Calculated properties

Within ωB97M-V//ωB97X-D3(BJ), the gas-phase dissociation Rh(MeCp)(C2H4)⁺ → Rh(MeCp)⁺ + C2H4 (remark: not checked against measurements) is found to have a reaction energy for dissociation at 0 K of 1.61 eV.
Within r²SCAN + T-matrix and Boltzmann transport, a substitutional N dopant (N_C) in diamond (C) (defect charge -1, carrier-phonon scattering not included) (remark: this method missed its lab check on dopants that give free carriers) is found to have a k_L (300 K, defect conc. 1e17 cm⁻³) of 2330 W m⁻¹ K⁻¹, a κ_lat(300 K) at a defect concentration of 1×10¹⁸ cm⁻³ of 2260 W m⁻¹ K⁻¹, a lattice thermal conductivity at room temperature for a defect concentration of 1 × 10¹⁹ cm⁻³ of 1830 W m⁻¹ K⁻¹, a 300 K lattice thermal conductivity at a defect density of 1E20 cm-3 of 924 W m⁻¹ K⁻¹ and a lattice thermal conductivity at room temperature for a defect concentration of 1 × 10²¹ cm⁻³ of 355 W m⁻¹ K⁻¹.
an oxygen vacancy in an O-rich W(110)/a-SiO2/W(110) stack (1.8 additional O per nm²) (interface #2, 8.0 Å from the electrode's outermost atomic layer, in amorphous SiO2, CN = 2 (Si), 8.8×10¹³/cm²) was studied in HSE (remark: one site in one model; includes a wider rearrangement of the stack; not checked against measurements), where its formation energy with the electron reservoir at the electrode Fermi level and O2 molecules as the atomic reservoir equals 5.70 eV, its oxygen scavenging energy of this site, with the O ending as an interstitial in the electrode interior (negative = favorable) equals 6.56 eV and its energy cost of taking O from this site to the nearer interface (negative = energy gain) equals 1.90 eV.
Within PBEsol on r²SCAN geometries, an extra Sb atom in porous OSG (SiCOH) with CH3:Si = 2:3 (electron chemical potential at midgap) (remark: not checked against measurements; the glass is a bond-switching model) is found to have an energetically favoured charge state of 0.00 e.
Within DD-PBE0 on HSE06 geometries, a substitutional Pt dopant neighboring C in an interstitial position (Pt_Si–C_i) in diamond cubic Si (charge +1, spin 1/2, about Cs symmetry, nucleus: Pt with 5 Si at 2.40 to 2.68 Å, part of the defect, 3.6 Å from the atom with the most spin) (remark: transition-metal guests' couplings missed their lab check) is found to have an average of the three principal values of the ¹⁹⁵Pt hyperfine tensor of -7.26 MHz and an anisotropic ¹⁹⁵Pt hyperfine coupling constant b (A∥ = a + 2b) of 16.0 MHz.
Within ωB97X-D3(BJ), the reactant complex of the gas-phase abstraction Ru(C2H5)Cp(CO)2 + NH2 → Ru(C2H4)Cp(CO)2 + NH3 (doublet state) is found to have a C-H bond length (bond that breaks during the reaction) of 1.10 Å, a C-H Mayer bond order (bond broken by the reaction) of 0.97, a d(N–H) for the bond formed by the reaction of 3.03 Å and a MBO(N–H) for the bond formed during the reaction of 0.00.
near-interfacial V_O defect containing 2 added F atoms, a-HfO2 on a-InGaZnO4 (2.4 Å deep in a-InGaZnO4, measured from interface 1) was studied in HISS (remark: one site in one model; shallow levels aren't counted; includes a wider rearrangement of the stack), where its stable charge state q for any E_F in the a-InGaZnO4 gap equals 0.00 e.
Si(OEt)4 adsorbed on amorphous SiO2 with 4.1 Si-CH3 per nm² (associative (non-dissociative) adsorption at 0.69 nm⁻²) was studied in HSE06-D3//r²SCAN+rVV10 (remark: not checked against measurements; one small patch, and a learned potential made the glass), where its E_ad (negative values indicate attraction to the surface) equals -0.89 eV.
SiH2OCH(CH2N(CH3)2)(CH3) on NiSi2(111) with Si termination was studied in rev-vdW-DF2, where its d(Si–H) in the adsorbate equals 1.50 Å.
Within GGA-PBEsol, ZrO2:Ti (6.25 cat%) in the monoclinic P21/c phase (0% biaxial strain relative to the polar phase's (111) plane, lowest-energy orientation for this phase, one Zr30Ti2O64 SQS cell) (remark: not checked against measurements; the monoclinic phase is strongly distorted) is found to have a pseudocubic lattice parameter, shortest axis of 5.067 Å, a pseudocubic lattice parameter b_pc, with a_pc ≤ b_pc ≤ c_pc of 5.167 Å and a largest of the three pseudocubic cell lengths of 5.390 Å.
Within r²SCAN+rVV10, the etch step *MoF2 + *F → MoF3(g) (the Mo is an adatom, and takes F from the terrace) on Mo(110) with 3.6 F per nm² on its terrace (1.12 nm² cell) (remark: not checked against measurements; the open-shell product is less sure) is found to have an overall barrier height with desorption, max(E_j − E_i) for state j after state i of 4.89 eV.
Within HSE06 on r²SCAN geometries, a Ga atom (bonded to 5 O; 2.60 Å from the defect) at interstitial H (charge -1; as a hydroxyl; nearest metals Zn at 2.4 Å, Ga at 2.5 Å, Ga at 2.6 Å, In at 2.8 Å and Ga at 2.8 Å) in In-Ga-Zn oxide (amorphous, 2:1:2 metal atomic ratio) (remark: such values missed their lab check; a learned potential made the glass; the structure isn't a minimum in HSE06; it may ionize in a larger cell; metals trap two of the electrons, and in HSE06 such forms are almost never as stable as charge +1; includes a lasting rearrangement of the glass) is found to have a ⁷¹Ga quadrupole coupling constant (C_Q) of -25.5 MHz.